Simulation summary

1. AmOCl, sheet: HSE06 net spin moment 2.0 Bohr magnetons per atom
2. TaNb2MoCo8 in No. 156: AM05 net spin moment 0.5 Bohr magnetons per atom
3. HfFe2B2 in No. 139, +1.5% (001) biaxial strain: LDA net spin moment 0.0 Bohr magnetons per atom
4. Ti3Cu4 in No. 139, -1.2% (001) biaxial strain: PBEsol net spin moment 0.1 Bohr magnetons per atom